[r2SCAN] gallium phosphide, Ru_Ga defect, total magnetization (μB): 1 for q = 0, 2 for q = -1 (remark: the spin is unsure; such values missed their lab check): emission width at 0 K (electron capture at charge 0) = 0.14 eV, emission width at 0 K (hole capture at charge -1) = 0.14 eV
[HSE06] silicon, Sn_Si-Vac_Si associate, total magnetization (μB): 1 for q = +1, 2 for q = 0 (remark: it has rearranged away from the named sites; the spin is unsure; such values missed their lab check): emission width at 0 K (electron capture at charge +1) = 0.08 eV, emission width at 0 K (hole capture at charge 0) = 0.06 eV